Relaxed structures from a DFT study of C on O's site next to N on O's site in HfO2 (Pca21); at a 4-fold site of O

They can include metastable forms, forms that only their symmetry keeps from distorting, and reference structures, such as a clean host or a free molecule. Many lattices were held, and may come from another functional. Learned potentials proposed many of the starting structures, and made any amorphous part.

A supercell with the defect (1 C, 32 Hf, 1 N and 62 O atoms, charge -1), relaxed in r2SCAN:
96
Lattice="10.4922 0 0 0 5.0301 10.1176 5.2461 -10.0602 0" pbc="T T T"
Hf 8.058 -1.132 0.003
Hf 5.247 -3.726 0.063
N 6.524 -5.288 0.782
O 9.287 -4.856 1.241
O 11.862 -5.241 1.262
O 3.916 -4.821 1.269
O 1.38 -0.234 1.268
O 6.633 -0.223 1.297
O 4.004 0.197 1.261
O 9.263 0.203 1.278
O 11.178 -7.921 1.83
O 13.776 -7.194 1.845
O 11.18 -2.88 1.846
O 3.348 -2.179 1.776
O 8.566 -2.172 1.827
O 5.922 -7.954 1.856
O 8.565 -7.192 1.889
O 5.911 -2.886 1.909
Hf 5.05 -6.205 2.414
Hf 7.686 -3.904 2.385
Hf 10.335 -6.205 2.539
Hf 12.931 -3.86 2.529
Hf 10.306 -1.173 2.547
Hf 2.43 1.158 2.543
Hf 5.056 -1.152 2.566
Hf 7.685 1.167 2.555
O 6.494 -5.247 3.613
O 9.095 -4.822 3.742
O 11.733 -5.227 3.79
O 3.869 -4.835 3.779
O 1.211 -0.199 3.802
O 3.839 0.191 3.81
O 9.068 0.18 3.8
O 6.457 -0.204 3.865
O 15.052 -7.188 4.344
O 9.822 -7.181 4.38
O 7.191 -2.899 4.354
O 12.432 -2.857 4.352
O 4.545 -2.162 4.369
O 9.792 -2.145 4.383
O 1.936 2.148 4.368
O 7.174 2.16 4.363
Hf 8.048 -6.194 5.002
Hf 5.444 -3.868 5.006
Hf 10.673 -3.852 5.038
Hf 13.314 -6.212 5.066
Hf 2.82 -1.175 5.108
Hf 8.028 -1.184 5.104
Hf 5.428 1.184 5.125
Hf 10.645 1.172 5.059
O 6.629 -5.239 6.237
O 11.894 -5.216 6.305
O 9.255 -4.811 6.278
O 14.519 -4.825 6.304
O 11.907 -0.182 6.321
O 9.284 0.173 6.307
O 4.034 0.215 6.355
O 6.657 -0.195 6.461
O 11.212 -2.866 6.845
O 3.31 2.897 6.847
O 5.94 -2.875 6.895
O 8.573 -2.161 6.924
O 3.318 -2.139 6.934
O 0.688 2.15 6.891
O 5.941 2.181 6.904
O 8.55 2.867 6.914
Hf 10.315 -6.159 7.544
Hf 10.358 -1.154 7.548
Hf 15.539 -6.216 7.565
Hf 7.674 -3.868 7.557
Hf 12.959 -3.853 7.578
Hf 2.464 1.189 7.574
Hf 5.122 -1.144 7.73
Hf 7.644 1.154 7.776
O 6.477 -5.27 8.807
O 11.725 -5.217 8.837
O 9.107 -4.792 8.816
O 14.359 -4.833 8.838
O 11.735 -0.205 8.843
O 9.198 0.208 8.836
O 3.776 0.2 8.867
C 6.452 -0.27 9.282
O 4.499 2.971 9.328
O 12.436 -2.911 9.425
O 9.913 -2.202 9.355
O 1.933 2.166 9.421
O 9.789 2.873 9.419
O 7.233 -3.003 9.468
O 4.504 -2.211 9.48
O 7.118 2.269 9.468
Hf 5.438 -3.879 10.116
Hf 10.68 -3.897 10.109
Hf 8.195 -1.268 10.077
Hf 13.249 -1.184 10.105
Hf 10.688 1.173 10.102
Hf 2.781 3.906 10.085

A supercell with the defect (1 C, 32 Hf, 1 N and 62 O atoms, charge -1), relaxed in HSE06:
96
Lattice="10.4922 0 0 0 5.0301 10.1176 5.2461 -10.0602 0" pbc="T T T"
Hf 5.438 -8.904 0.005
Hf 10.678 -8.92 0
Hf 8.057 -1.134 0.014
Hf 5.245 -3.724 0.074
N 6.53 -5.274 0.778
O 9.291 -4.862 1.244
O 11.869 -5.232 1.265
O 3.923 -4.83 1.276
O 1.393 -0.221 1.271
O 6.644 -0.21 1.303
O 4.016 0.187 1.264
O 9.275 0.192 1.28
O 5.93 -7.943 1.844
O 11.186 -7.909 1.819
O 13.783 -7.205 1.832
O 11.189 -2.87 1.833
O 3.357 -2.191 1.764
O 8.573 -2.181 1.815
O 8.573 -7.203 1.875
O 5.92 -2.874 1.898
Hf 5.047 -6.21 2.423
Hf 7.684 -3.901 2.392
Hf 10.331 -6.207 2.544
Hf 12.931 -3.858 2.535
Hf 2.43 1.162 2.549
Hf 5.056 -1.154 2.574
Hf 10.307 -1.177 2.553
Hf 7.684 1.173 2.564
O 6.479 -5.234 3.613
O 9.082 -4.837 3.745
O 11.719 -5.216 3.793
O 3.856 -4.845 3.786
O 1.195 -0.185 3.803
O 3.823 0.176 3.811
O 9.053 0.168 3.8
O 6.444 -0.194 3.873
O 15.043 -7.201 4.331
O 7.183 -2.89 4.344
O 12.423 -2.846 4.339
O 12.413 -7.889 4.354
O 9.815 -7.194 4.368
O 4.538 -2.173 4.358
O 9.784 -2.158 4.369
O 1.929 2.16 4.355
Hf 8.051 -6.2 5.012
Hf 5.446 -3.865 5.015
Hf 10.674 -3.848 5.045
Hf 13.316 -6.216 5.077
Hf 2.822 -1.183 5.116
Hf 8.03 -1.188 5.111
Hf 5.429 1.189 5.136
Hf 10.646 1.175 5.064
O 6.645 -5.226 6.239
O 11.908 -5.206 6.311
O 9.271 -4.824 6.283
O 14.534 -4.838 6.31
O 11.923 -0.173 6.325
O 9.307 0.151 6.301
O 4.048 0.204 6.359
O 6.67 -0.184 6.473
O 11.222 -2.856 6.834
O 3.321 2.885 6.835
O 5.95 -2.865 6.886
O 3.328 -2.153 6.92
O 8.583 -2.174 6.91
O 0.698 2.159 6.878
O 5.949 2.192 6.895
O 8.562 2.856 6.903
Hf 10.316 -6.162 7.555
Hf 15.539 -6.224 7.576
Hf 7.675 -3.864 7.565
Hf 12.962 -3.85 7.586
Hf 10.362 -1.158 7.553
Hf 2.466 1.191 7.58
Hf 5.128 -1.145 7.741
Hf 7.64 1.16 7.794
O 6.465 -5.261 8.813
O 11.712 -5.204 8.844
O 9.095 -4.804 8.821
O 14.347 -4.844 8.844
O 11.726 -0.197 8.847
O 9.191 0.2 8.835
O 3.767 0.189 8.869
O 9.898 -2.211 9.346
C 6.449 -0.258 9.292
O 4.487 2.956 9.318
O 12.426 -2.897 9.412
O 1.922 2.174 9.409
O 9.778 2.861 9.409
O 7.222 -2.991 9.453
O 4.497 -2.22 9.466
O 7.108 2.285 9.457
Hf 8.189 -1.266 10.079
Hf 13.248 -1.187 10.111
Hf 10.686 1.174 10.107
Hf 2.78 3.901 10.092

A supercell with the defect (1 C, 32 Hf, 1 N and 62 O atoms, charge -1), relaxed in PBEsol:
96
Lattice="10.4922 0 0 0 5.0301 10.1176 5.2461 -10.0602 0" pbc="T T T"
Hf 8.059 -1.134 0.001
Hf 5.238 -3.72 0.065
N 6.522 -5.288 0.774
O 9.289 -4.856 1.242
O 11.864 -5.241 1.266
O 3.916 -4.823 1.273
O 1.378 -0.237 1.273
O 6.632 -0.228 1.302
O 4.003 0.199 1.266
O 9.261 0.203 1.283
O 11.178 -7.923 1.826
O 13.775 -7.193 1.845
O 11.181 -2.882 1.844
O 3.351 -2.18 1.768
O 8.567 -2.173 1.825
O 5.924 -7.955 1.854
O 8.564 -7.19 1.888
O 5.906 -2.89 1.911
Hf 5.05 -6.204 2.409
Hf 7.682 -3.91 2.373
Hf 10.335 -6.205 2.537
Hf 12.93 -3.86 2.528
Hf 10.304 -1.173 2.546
Hf 2.428 1.156 2.542
Hf 5.054 -1.151 2.566
Hf 7.683 1.166 2.554
O 6.495 -5.25 3.616
O 9.095 -4.82 3.741
O 11.735 -5.229 3.794
O 3.871 -4.835 3.782
O 1.212 -0.2 3.807
O 3.84 0.192 3.816
O 9.067 0.18 3.805
O 6.457 -0.206 3.871
O 15.051 -7.188 4.341
O 7.191 -2.901 4.348
O 12.433 -2.857 4.349
O 9.822 -7.179 4.378
O 4.542 -2.161 4.368
O 9.791 -2.143 4.382
O 1.935 2.147 4.366
O 7.172 2.159 4.361
Hf 8.049 -6.191 4.996
Hf 5.447 -3.869 5.001
Hf 10.675 -3.852 5.034
Hf 13.316 -6.213 5.064
Hf 2.822 -1.175 5.11
Hf 8.029 -1.185 5.103
Hf 5.429 1.184 5.124
Hf 10.645 1.171 5.058
O 6.627 -5.241 6.24
O 11.892 -5.217 6.307
O 9.251 -4.807 6.278
O 14.518 -4.823 6.307
O 11.907 -0.181 6.326
O 9.282 0.176 6.312
O 4.035 0.218 6.362
O 6.656 -0.196 6.467
O 11.215 -2.866 6.84
O 3.311 2.9 6.843
O 5.941 -2.872 6.89
O 8.574 -2.16 6.923
O 3.322 -2.135 6.939
O 0.688 2.148 6.888
O 5.942 2.179 6.904
O 8.547 2.868 6.915
Hf 10.313 -6.156 7.537
Hf 10.358 -1.153 7.544
Hf 15.536 -6.216 7.562
Hf 7.67 -3.869 7.552
Hf 12.96 -3.854 7.575
Hf 2.464 1.191 7.571
Hf 5.127 -1.137 7.733
Hf 7.638 1.15 7.779
O 6.477 -5.271 8.81
O 11.728 -5.223 8.84
O 9.109 -4.787 8.818
O 14.362 -4.83 8.843
O 11.736 -0.205 8.847
O 9.196 0.204 8.839
O 3.777 0.203 8.873
O 9.918 -2.204 9.349
C 6.448 -0.274 9.306
O 4.499 2.976 9.321
O 12.439 -2.916 9.423
O 1.934 2.167 9.419
O 9.787 2.872 9.415
O 7.231 -3.002 9.464
O 4.509 -2.205 9.486
O 7.115 2.26 9.475
Hf 5.44 -3.88 10.115
Hf 10.683 -3.902 10.107
Hf 8.204 -1.272 10.074
Hf 13.251 -1.186 10.104
Hf 10.691 1.172 10.099
Hf 2.782 3.911 10.082

A supercell with the defect (1 C, 32 Hf, 1 N and 62 O atoms, charge -1), relaxed in RPBE:
96
Lattice="10.4922 0 0 0 5.0301 10.1176 5.2461 -10.0602 0" pbc="T T T"
Hf 5.251 -3.726 0.042
N 6.51 -5.311 0.771
O 9.278 -4.843 1.229
O 11.852 -5.253 1.255
O 3.906 -4.806 1.254
O 1.362 -0.251 1.261
O 6.618 -0.243 1.29
O 3.988 0.217 1.255
O 9.245 0.219 1.272
O 11.16 -7.942 1.848
O 3.329 -2.154 1.798
O 8.551 -2.153 1.849
O 5.907 -7.972 1.874
O 8.544 -7.167 1.914
O 13.76 -7.173 1.867
O 5.889 -2.912 1.927
O 11.163 -2.899 1.868
Hf 5.058 -6.197 2.389
Hf 7.685 -3.91 2.363
Hf 10.337 -6.203 2.529
Hf 12.932 -3.858 2.521
Hf 10.304 -1.17 2.539
Hf 2.43 1.155 2.535
Hf 7.684 1.165 2.545
Hf 5.056 -1.151 2.555
O 6.514 -5.268 3.601
O 9.112 -4.801 3.73
O 11.752 -5.244 3.782
O 3.889 -4.822 3.764
O 1.232 -0.217 3.797
O 3.86 0.211 3.806
O 9.084 0.196 3.797
O 6.473 -0.221 3.858
O 9.839 -7.159 4.401
O 15.071 -7.167 4.364
O 7.207 -2.919 4.37
O 12.45 -2.877 4.372
O 4.559 -2.143 4.387
O 9.808 -2.123 4.407
O 1.952 2.127 4.39
O 7.188 2.14 4.382
Hf 8.046 -6.188 4.984
Hf 5.444 -3.871 4.989
Hf 10.674 -3.856 5.024
Hf 13.317 -6.211 5.052
Hf 2.821 -1.169 5.099
Hf 8.027 -1.183 5.096
Hf 5.429 1.18 5.116
Hf 10.642 1.171 5.051
O 6.607 -5.259 6.227
O 11.876 -5.232 6.294
O 9.232 -4.792 6.265
O 14.5 -4.807 6.292
O 11.89 -0.194 6.313
O 4.02 0.228 6.348
O 9.257 0.198 6.311
O 6.642 -0.211 6.454
O 5.921 -2.892 6.909
O 11.194 -2.886 6.863
O 8.554 -2.14 6.95
O 11.162 2.131 6.911
O 5.923 2.158 6.93
O 3.292 2.919 6.865
O 8.528 2.882 6.934
O 3.302 -2.117 6.959
Hf 10.311 -6.155 7.527
Hf 15.535 -6.213 7.549
Hf 7.668 -3.873 7.542
Hf 10.354 -1.152 7.538
Hf 12.958 -3.855 7.565
Hf 2.462 1.189 7.562
Hf 5.125 -1.141 7.725
Hf 7.641 1.141 7.77
O 6.49 -5.284 8.795
O 11.744 -5.239 8.827
O 9.123 -4.771 8.803
O 14.377 -4.816 8.829
O 11.749 -0.215 8.834
O 9.208 0.217 8.833
O 3.793 0.218 8.86
C 6.457 -0.285 9.282
O 12.457 -2.936 9.447
O 9.94 -2.185 9.374
O 1.955 2.153 9.441
O 9.806 2.892 9.437
O 4.523 3.001 9.35
O 7.246 -3.02 9.486
O 4.518 -2.194 9.503
O 7.139 2.238 9.5
Hf 5.439 -3.883 10.106
Hf 10.683 -3.907 10.098
Hf 8.2 -1.274 10.069
Hf 13.25 -1.183 10.095
Hf 10.692 1.174 10.093
Hf 2.782 3.915 10.075
Hf 8.06 3.901 10.108
